DFT results

Crystal; Space group; System; Method; Remark; ⁹¹Zr nuclear quadrupole coupling constant (NQCC) [MHz]
ordered Hf0.5Zr0.5O2; Pc; hydrogen at an interstitial site complexed with a substitutional fluorine impurity at the oxygen site (H_i–F_O), polar orthorhombic phase, Hf and Zr in alternate (001) planes, charge -1, spin 1/2, on the O site with 1 Hf and 2 Zr at a mean 2.11 Å, about C1 symmetry, nucleus: Zr with 6 O at 2.12 to 2.48 Å, 1 F at 2.15 Å and 1 H at 2.16 Å, with the most spin; r2SCAN on HSE06 geometries; "not checked against measurements; this charge is never the stable one"; 32.1